Computed values

| Crystal | Space group | Functional | E_form [eV/atom] |
|---|---|---|---|
| GaPt₃Sc₄ | #166 | DFT-r2SCAN | -1.15 |
| La2NiCoO6 | P21/c | r2SCAN+U | -2.53 |
| SrMoON2 | P21/c | DFT-r2SCAN | -1.47 |
| O₈S₂SnZn | #148 | DFT-r2SCAN | -1.47 |
| CdKSn | #44 | DFT-r2SCAN | -0.26 |
| Th2Ga | I4/mcm | DFT-r2SCAN | -0.41 |
| Au₂GaSrZn | #119 | DFT-r2SCAN | -0.59 |
| CuGe₂In₃La₃ | #189 | DFT-r2SCAN | -0.71 |
| F₆K₂MgNa | #225 | DFT-r2SCAN | -2.93 |
| CeCs₂Se₄Sr | #10 | r2SCAN+rVV10 | -1.89 |
| Mg₅Pt₄Rh | #123 | DFT-r2SCAN | -0.82 |
| Nb2Rh3In2 | R-3m | DFT-r2SCAN | -0.40 |
| Zr2MnIr2CuAl2 | P-4m2 | DFT-r2SCAN | -0.71 |
| B₆YZr₂ | #191 | DFT-r2SCAN | -0.90 |
| Ca₂Ge₃InPt₄ | #115 | DFT-r2SCAN | -0.82 |
| NiRhZn₂ | #225 | DFT-r2SCAN | -0.37 |